First-principles data

Task: estimate the r²SCAN result for a Nb substitutional on Ti (Nb_{Ti}) (site 2 of 2) in Hf1 O8 Ti2 Zr1 in P2, monoclinic (substitution level 1/4).
Answer: unit-cell edge length a 4.788 Å, cell length b 5.665 Å, c lattice constant 5.074 Å, average distance from the dopant site to its 4 nearest neighbors 1.976 Å and relative change in mean atomic volume 1.450 %

Task: estimate the GGA-PBE result for a neutral missing Sb atom (V_{Sb}) in CuPt-ordered Ga₂AsSb in R3m, rhombohedral (28-atom supercell).
Answer: mean outward relaxation of the nearest neighbours around the defect -0.322 Å and greatest distance moved by any host atom 0.633 Å

Task: estimate the LDA result for a Sn substitutional on Al (Sn_{Al}) in C15 YAl₂ (substitution level 1/16).
Answer: ΔE_sub 0.0 eV

Q: What does GGA-PBE give for a Ti substitutional on W (Ti_{W}) in Mo1 N2 W1 in P6₃/mmc, hexagonal (substitution level 1/8)?
A: The ΔE_sub is -3.2 eV.

Task: estimate the GGA-PBE result for the (11-20) face of I1 Li1 Ni1 O6 in P312, trigonal (slab thickness = 9.9 Å).
Answer: avg. NN distance r_NN 1.877 Å, slab thickness d between the centres of the outermost atoms 10.75 Å and minimum atomic pair distance r_min 1.712 Å

Q: What does RPBE give for C1 Ge1 Si2 in R3m, rhombohedral (remark: doubtful: it includes the strain energy of another functional's geometry)?
A: The formation energy is 0.4 eV atom⁻¹.

Task: estimate the r²SCAN result for Ba1 Ca1 H6 Li2 in Fm-3m, cubic.
Answer: effective mass of electrons 0.45 m0

Task: estimate the rev-vdW-DF2 result for a Bi substitutional on Mo (Bi_{Mo}) in Mo1 Te4 W1 in P-3m1, trigonal (doped with 16.7% bismuth).
Answer: unit-cell edge length a 3.595 Å, c lattice constant 28.09 Å, average distance from the dopant site to its 6 nearest neighbors 3.038 Å and relative change in mean atomic volume 3.130 %

Task: estimate the PET-OMat-S (machine-learned potential) result for a neutral missing Zr atom (V_{Zr}) in A15 Zr₃Au in Pm-3n, cubic (zirconium-rich, 32 atoms/cell).
Answer: defect formation energy 2.1 eV

In the lab, undoped ZnSiP2 (chalcopyrite, I-42d) shows a band gap of 2.07 eV.
Task: estimate the HSE result for a neutral missing Zn atom (V_{Zn}) in chalcopyrite ZnSiP₂ in I-42d, tetragonal (32-atom supercell) (remark: doubtful: the moment doesn't fit the electron count, so bands are partly filled on this k-mesh).
Answer: calculated largest eigenvalue gap in the neighborhood of the Fermi level 1.244 eV, calculated ε(lowest unoccupied) − ε(highest occupied) 0.000 eV, net spin magnetic moment per cell 1.75 Bohr magnetons and max. atomic spin moment m_s 0.186 Bohr magnetons

In experiments on InP (F-43m), the ionisation energy is 5.75 eV.
Task: estimate the PBEsol+D3 result for the (10-10) face of wurtzite InP in P6₃mc, hexagonal (slab thickness = 10.8 Å).
Answer: IP 5.3 eV

Task: estimate the GGA-PBEsol result for a neutral missing K atom (V_{K}) in antifluorite K₂S (24-atom supercell).
Answer: mean outward relaxation of the nearest neighbours around the defect 0.125 Å and greatest distance moved by any host atom 0.179 Å

Task: estimate the LDA result for a Ga substitutional on Si (Ga_{Si}) (next to 4 Ge) in Ge2 Si3 in C2/m, monoclinic (substitution level 1/18) (remark: doubtful).
Answer: ΔE_sub 0.2 eV

Task: estimate the r²SCAN+rVV10 result for a neutral Te-on-Pt antisite (Te_{Pt}) in 1T-PtTe₂ (tellurium-rich, 27 atoms/cell) (remark: doubtful: it includes the strain energy of another functional's geometry).
Answer: defect formation energy 1.0 eV

Task: estimate the AM05 result for a Zn substitutional on Si (Zn_{Si}) in Ge1 Si1 Ti2 in Pmmm, orthorhombic (substitution level 1/8) (remark: doubtful: it includes the strain energy of another functional's geometry).
Answer: ΔE_sub 0.7 eV

Q: What does r²SCAN give for Ni4 Si3 Ti1 in R3, rhombohedral?
A: The D(E) averaged from about 0.4 eV below to about 0.4 eV above E_F is 0.562 states/eV per atom.

Q: What does LAK give for Mo1 N2 Ti1 in P-6m2, hexagonal (ε_biaxial = +0.8%, strain plane (0001))?
A: The D(E) averaged from about 0.4 eV below to about 0.4 eV above E_F is 0.281 states/eV per atom.

Task: estimate the GGA-PBE result for an In substitutional on Ag (In_{Ag}) in Ag1 Al2 Cu1 in P-6m2, hexagonal (doped with 11.1% indium).
Answer: D(E) averaged from about 0.4 eV below to about 0.4 eV above E_F 0.316 states/eV per atom

Task: estimate the SevenNet-0 (machine-learned potential) result for a neutral Ti vacancy (site 1 of 2) in BaSrTi2O6 in Cm (30-atom cell, from the pure elements).
Answer: defect formation energy 13.8 eV

Task: estimate the GGA-PBE result for Al2 Ga1 In1 O6 in R3, rhombohedral.
Answer: VRH shear modulus G 101.2 GPa, modulus of elasticity (Hill average) 258.1 GPa, highest zone-center phonon frequency of the computed cell 671.1 cm⁻¹, E_mix (ref. GaAlO₃ and InAlO₃, both R3c) 15.06 meV per atom, ν (Hill average) 0.275 and aggregate compressional wave velocity V_P 7.662 km s⁻¹

Task: estimate the MS2 result for a Se substitutional on P (Se_{P}) (next to 6 Al) in Al2 P3 Sc1 in P-6m2, hexagonal (substitution level 1/12) (remark: doubtful: it includes the strain energy of another functional's geometry).
Answer: ΔE_sub -0.7 eV

Task: estimate the SevenNet-0 (machine-learned potential) result for a neutral missing Ta atom (V_{Ta}) in O5 Sb1 Ta1 in C2/m, monoclinic (28-site supercell, all Δμ = 0 relative to the elemental phases).
Answer: defect formation energy 16.4 eV

Q: What does LDA give for the (111) face of Cl6 Cs2 Sn1 in Fm-3m, cubic (slab thickness = 5.8 Å)?
A: The electron affinity χ is 4.2 eV.

Q: What does GGA-PBEsol give for the (111) face of fcc Co (slab thickness = 8.0 Å)?
A: The D(E) averaged from about 0.2 eV below to about 0.2 eV above E_F is 0.755 states/eV per atom, the spin polarisation near the Fermi level is -61.09 % and the max. atomic spin moment m_s is 1.776 Bohr magnetons.